Calculated properties

vdW-DF2 predicts that BeTl2GeTe4 (space group Fmm2) (remark: doubtful: it includes the strain energy of another functional's geometry) has an E_form of -0.17 eV atom⁻¹.

TM gives the tantalum tin carbide Ta3SnC4 (space group Pm) (remark: doubtful: it includes the strain energy of another functional's geometry) an E_form of 0.50 eV atom⁻¹.

MACE-MPA-0 (machine-learned potential) gives the ruthenium indium oxide RuInO4 (space group P2_1/c) an E_form of -1.30 eV atom⁻¹.

HSE06 hybrid DFT gives the tantalum niobium carbide Ta5NbC3 (space group P31m) an E_form of -0.77 eV atom⁻¹.

r2SCAN meta-GGA predicts that SrCuSn2Ge (space group I4mm) has an E_form of -0.33 eV atom⁻¹.

BEEF-vdW gives Y2SbO2 (space group I4/mmm) an E_form of -2.76 eV atom⁻¹.

PET-OMat-S (machine-learned potential) predicts that Ag5Ga3 (space group C2/m) has an E_form of -0.02 eV atom⁻¹.

MS1 predicts that intermetallic MnNi6In (space group P4/mmm) (remark: doubtful: it includes the strain energy of another functional's geometry) has an E_form of -0.11 eV atom⁻¹.